Simulation summary

With r2SCAN+SOC, we obtain for Ag4Cu3 (#166) a density of states within about 0.4 eV of the Fermi level of 0.270 states/eV per atom.
With DFT-HSE06, we obtain for a neutral N interstitial in Ti6N5 (C2/m) (33-atom cell) a density of states within about 0.4 eV of the Fermi level of 0.335 states/eV per atom.
With vdW-DF-cx, we obtain for Lu5Sn3 (P63/mcm) a density of states within about 0.4 eV of the Fermi level of 0.551 states/eV per atom.
With DFT (LDA), we obtain for PtNi2Al3 (P4/mmm) a density of states within about 0.4 eV of the Fermi level of 0.396 states/eV per atom.
With r2SCAN+rVV10, we obtain for a neutral Zn vacancy defect in Mn2ZnC (#194) (simulation box of 32 atoms) a density of states within about 0.4 eV of the Fermi level of 0.436 states/eV per atom, a spin polarisation near the Fermi level of -44.35 %, a net spin moment of the cell of 40.11 μB and a largest spin moment on one atom of 2.718 μB.
With DFT-HSE06, we obtain for Nb substituting for Ta (site 1 of 4) in Ta15W (Pm-3m) (1 in 30) a density of states within about 0.4 eV of the Fermi level of 1.042 states/eV per atom.
Calculations on a Fe substitutional on Co in Mg2RuCoSb2 (#15) (1/4 substitution) with DFT-r2SCAN yield a density of states within about 0.4 eV of the Fermi level of 0.470 states/eV per atom, a spin polarisation near the Fermi level of 1.54 %, a net spin moment of the cell of 5.499 μB and a largest spin moment on one atom of 2.883 μB.
Calculations on Ta2Si (#140) with HSE03 yield a density of states within about 0.4 eV of the Fermi level of 0.469 states/eV per atom.
With DFT-HSE06, we obtain for Zr4AsSe2S3 (#12) a density of states within about 0.4 eV of the Fermi level of 0.339 states/eV per atom.
With DFT-r2SCAN, we obtain for a N substitutional on O in YbBi2O4I (#123) (1/16 substitution) (remark: doubtful: two programs disagree under PBEsol) a density of states within about 0.4 eV of the Fermi level of 1.329 states/eV per atom.
With DFT-PBEsol, we obtain for Ge6Si5C (Pm) a density of states within about 0.4 eV of the Fermi level of 0.083 states/eV per atom.
With rev-vdW-DF2, we obtain for a Sc substitutional on Ta in 2H-TaSe2 (#194) (1/8 substitution) (remark: doubtful: the cells may differ in a second way, such as a distortion that only some of them made, so their differences needn't come from the stated change) a density of states within about 0.4 eV of the Fermi level of 0.551 states/eV per atom.
With DFT-HSE06, we obtain for Nb10Si7 (#162) a density of states within about 0.4 eV of the Fermi level of 0.392 states/eV per atom.
With DFT-PBEsol, we obtain for Ga substituting for In in Pd2InSb (P-6m2) (1 in 8) a density of states within about 0.4 eV of the Fermi level of 0.472 states/eV per atom.
With optPBE-vdW, we obtain for Y8BTe4S3 (#166) a density of states within about 0.4 eV of the Fermi level of 0.346 states/eV per atom.
Calculations on a neutral Cu vacancy defect in Ba2CuO2F2 (#139) (simulation box of 35 atoms) with r2SCAN+SOC yield a density of states within about 0.4 eV of the Fermi level of 0.123 states/eV per atom.
Calculations on V5Pd (C2/m) with HISS yield a density of states within about 0.4 eV of the Fermi level of 0.664 states/eV per atom.
Calculations on PdSn4 (C2/m) with DFT-PBEsol yield a density of states within about 0.4 eV of the Fermi level of 0.449 states/eV per atom.
Calculations on a Zr substitutional on La in LaYZnAl (#216) (1/8 substitution) with rev-vdW-DF2 yield a density of states within about 0.4 eV of the Fermi level of 0.741 states/eV per atom.
Calculations on RhNiCu2Al4 (#38) with DFT (LDA) yield a density of states within about 0.4 eV of the Fermi level of 0.314 states/eV per atom.
With r2SCAN+SOC, we obtain for BaAg3Te3 (#148) a density of states within about 0.4 eV of the Fermi level of 0.550 states/eV per atom.
With rMS-RPBEl, we obtain for a vanadium substitutional on Mo in MAX-phase Mo2GaC (1/16 substitution) a density of states within about 0.4 eV of the Fermi level of 0.577 states/eV per atom.
Calculations on Heusler MnCo2Si (#225) with r2SCAN-L yield a density of states within about 0.4 eV of the Fermi level of 0.304 states/eV per atom, a spin polarisation near the Fermi level of 96.36 % and a largest spin moment on one atom of 3.036 μB. Experiment gives it an ordered moment of 3.6 μB (L21, for Mn).
Calculations on As substituting for S (site 6 of 6) in Mo3ReS6Te2 (P1) (1 in 12) with HSE06+D3(BJ) yield a density of states within about 0.4 eV of the Fermi level of 0.165 states/eV per atom.
With DFT-PBEsol, we obtain for MnFe3Ni4 (#10) a density of states within about 0.4 eV of the Fermi level of 1.059 states/eV per atom, a spin polarisation near the Fermi level of 7.47 % and a largest spin moment on one atom of 2.540 μB.
Calculations on a La substitutional on Hf (site 1 of 2) in Hf2ZrTaS8 (#10) (1/4 substitution) with HSE06+D3(BJ) yield a density of states within about 0.4 eV of the Fermi level of 0.197 states/eV per atom.
With DFT-PBEsol, we obtain for a Ti substitutional on Zr in Sc3ZrSn2N2 (#156) (1/4 substitution) a density of states within about 0.4 eV of the Fermi level of 0.397 states/eV per atom.
With DFT-r2SCAN, we obtain for an Ir substitutional on Ru in Nb2RuCo3 (#194) (1/6 substitution) a density of states within about 0.4 eV of the Fermi level of 1.132 states/eV per atom, a spin polarisation near the Fermi level of -12.69 %, a net spin moment of the cell of 28.05 μB and a largest spin moment on one atom of 1.635 μB.
Calculations on Ru substituting for Co in EuCo2P2 (I4/mmm) (1 in 10) with DFT-r2SCAN (remark: doubtful: it relaxed to a cell whose proportions differ from the given one's by over 8%) yield a density of states within about 0.4 eV of the Fermi level of 0.973 states/eV per atom, a spin polarisation near the Fermi level of 59.03 %, a net spin moment of the cell of 39.59 μB and a largest spin moment on one atom of 6.804 μB.
With DFT-PBEsol, we obtain for neutral Pt on the Ge site (4-fold site) in La2Pt4AlGe3 (#115) (simulation box of 30 atoms) a density of states within about 0.4 eV of the Fermi level of 0.572 states/eV per atom.
Calculations on As substituting for Te (site 1 of 2) in Zr3SSe3Te2 (P3m1) (1 in 8) with r2SCAN+D3(BJ) yield a density of states within about 0.4 eV of the Fermi level of 0.188 states/eV per atom.
Calculations on a neutral Pt vacancy defect (site 3 of 4) in SrPt4ZnSb (#2) (simulation box of 42 atoms) with SOGGA yield a density of states within about 0.4 eV of the Fermi level of 0.376 states/eV per atom.